compound	case	functional	remark	result
a-In–Ga–Zn–O with cation ratio In:Ga:Zn = 1:3:2	Ga atom (bonded to 4 O; 2.65 Å from the defect) at interstitial H (charge +1; as a hydroxyl; nearest metals Ga at 2.3 Å, Zn at 2.4 Å, Zn at 2.4 Å, Ga at 2.7 Å and Zn at 2.7 Å)	HSE06 on r2SCAN geometries	such values missed their lab check; a learned potential made the glass	⁷¹Ga QCC (C_Q) -19.1 MHz
amorphous Ga-Zn-O with Ga:Zn = 5:1	Ga atom (bonded to 4 O; 3.10 Å from the defect) at an O vacancy holding one H (charge +1; as H on metal; the missing O was bonded to 3 Ga; nearest metals Ga at 1.8 Å, Ga at 2.1 Å, Ga at 2.9 Å, Ga at 3.1 Å and Ga at 3.7 Å)	HSE06 on r2SCAN geometries	such values missed their lab check; a learned potential made the glass; includes a lasting rearrangement of the glass	⁷¹Ga QCC (C_Q) 14.9 MHz
amorphous In-Ga-O with In:Ga = 1:1	Ga atom (bonded to 4 O; to 5 O without the defect; 2.83 Å from the defect) at an O vacancy holding one H (charge +1; as H on metal; the missing O was bonded to 1 In and 2 Ga; nearest metals Ga at 1.6 Å, In at 2.2 Å, Ga at 2.8 Å, In at 3.4 Å and Ga at 3.6 Å)	HSE06 on r2SCAN geometries	such values missed their lab check; a learned potential made the glass; includes a lasting rearrangement of the glass	⁷¹Ga QCC (C_Q) 11.6 MHz
amorphous In-Ga-O with In:Ga = 3:1	Ga atom (bonded to 4 O at 1.82 to 1.94 Å), defect-free, quenched sample 8	r2SCAN	such values missed their lab check; a learned potential made the glass	⁷¹Ga QCC (C_Q) 17.5 MHz; asymmetry parameter of the nuclear quadrupole interaction 0.17
Ga2O3 in the amorphous phase	Ga atom (neighbours O at 1.87, 2.00, 2.05 and 2.06 Å; H at 1.52 Å; nearest metal Ga at 3.03 Å; 1.52 Å from the defect) at an O vacancy with one H 2.5 Å away (charge -1; as H on metal; the missing O was bonded to 3 Ga; the metals nearest to the vacant site are Ga at 1.1 Å, Ga at 1.6 Å, Ga at 2.5 Å, Ga at 3.1 Å and Ga at 3.4 Å)	LAK on r2SCAN geometries	such values missed their lab check; a learned potential made the glass; metals trap two of the electrons	⁷¹Ga QCC (C_Q) -39.7 MHz; asymmetry parameter of the nuclear quadrupole interaction 0.31
a-In–Ga–Zn–O with cation ratio In:Ga:Zn = 1:1:2	Ga atom (bonded to 4 O; 2.90 Å from the defect) at an O vacancy with one H 3.7 Å away (charge -1; as H on metal; the missing O was bonded to 2 Ga and 1 Zn; the metals nearest to the vacant site are Zn at 1.4 Å, In at 1.9 Å, Zn at 2.3 Å, Ga at 3.0 Å and Zn at 3.3 Å)	LAK on r2SCAN geometries	such values missed their lab check; a learned potential made the glass; metals trap two of the electrons, and in HSE06 such forms are almost never as stable as charge +1; the sign means little, as η is near 1	⁷¹Ga QCC (C_Q) 11.4 MHz
a-In–Ga–Zn–O with cation ratio In:Ga:Zn = 3:2:1	Ga atom (with a share of the trapped electrons; neighbours O at 1.90, 1.92 and 2.12 Å; nearest metal Zn at 2.34 Å; 1.74 Å from the defect) at an O vacancy (charge 0; the missing O was bonded to 1 In, 1 Ga and 2 Zn; nearest metals Ga at 1.7 Å, Zn at 2.0 Å, In at 2.4 Å, Zn at 2.5 Å and Ga at 3.2 Å)	LAK on r2SCAN geometries	such values missed their lab check; a learned potential made the glass	⁷¹Ga QCC (C_Q) 31.0 MHz; asymmetry parameter of the nuclear quadrupole interaction 0.55
amorphous Ga-Zn oxide (Ga:Zn = 2:1)	Ga atom (bonded to 4 O and 1 H; to 4 O without the defect; 1.87 Å from the defect) at interstitial H (charge -1; as H on metal; nearest metals Zn at 1.6 Å, Ga at 1.9 Å, Ga at 2.9 Å, Ga at 2.9 Å and Ga at 3.0 Å)	HSE06 on r2SCAN geometries	such values missed their lab check; a learned potential made the glass; usually not the lowest form at this charge	⁷¹Ga QCC (C_Q) 13.3 MHz
amorphous In-Ga oxide (In:Ga = 1:5)	Ga atom (bonded to 4 O; 3.79 Å from the defect) at an O vacancy holding one H (charge -1; as H on metal; the missing O was bonded to 1 In and 2 Ga; nearest metals Ga at 1.6 Å, In at 1.7 Å, Ga at 2.2 Å, Ga at 3.3 Å and In at 3.4 Å)	LAK on r2SCAN geometries	such values missed their lab check; a learned potential made the glass; metals trap two of the electrons, and in HSE06 such forms are almost never as stable as charge +1; includes a lasting rearrangement of the glass	⁷¹Ga QCC (C_Q) -14.9 MHz
a-In–Ga–Zn–O with cation ratio In:Ga:Zn = 1:4:1	Ga atom (bonded to 4 O; 2.80 Å from the defect) at interstitial H (charge -1; as H on metal; nearest metals In at 1.9 Å, In at 2.1 Å, Ga at 2.8 Å, In at 3.0 Å and Ga at 3.0 Å)	HSE06 on r2SCAN geometries	such values missed their lab check; a learned potential made the glass; usually not the lowest form at this charge	⁷¹Ga QCC (C_Q) 11.5 MHz
amorphous Ga-Zn oxide (Ga:Zn = 1:5)	Ga atom (bonded to 4 O; 3.61 Å from the defect) at an O vacancy holding one H (charge +1; as H on metal; the missing O was bonded to 4 Zn; nearest metals Zn at 1.9 Å, Zn at 2.0 Å, Zn at 2.0 Å, Zn at 2.4 Å and Zn at 3.1 Å)	LAK on r2SCAN geometries	such values missed their lab check; a learned potential made the glass	⁷¹Ga QCC (C_Q) -13.2 MHz
a-In–Ga–Zn–O with cation ratio In:Ga:Zn = 1:2:1	Ga atom (bonded to 5 O; to 4 O without the defect; 3.07 Å from the defect) at an O vacancy holding one H (charge +1; as H on metal; the missing O was bonded to 1 In and 2 Ga; nearest metals Ga at 1.8 Å, In at 2.3 Å, Zn at 2.8 Å, Zn at 2.8 Å and Zn at 3.1 Å)	r2SCAN	such values missed their lab check; a learned potential made the glass	⁷¹Ga QCC (C_Q) 18.5 MHz; asymmetry parameter of the nuclear quadrupole interaction 0.35